Simulation summary

Q: What does optB88-vdW//rev-vdW-DF2 give for Ru(C2H5)Cp(CO)2* → Ru(CH3CH)Cp(CO)2* + H* on Ru(0001) with 5.0 co-adsorbed C2H5 per nm² (surface cell area 1.59 nm²) (remark: the same calculation in rev-vdW-DF2 missed its lab check on clean surfaces' barriers; the layer rearranges into a higher form than its reference, and a lower one may exist; the search may have missed a lower arrangement of the layer; it binds differently on the clean surface)?
A: The coverage-induced shift of the transition-state energy from its clean-surface value, both relative to the gas phase is 1.63 eV.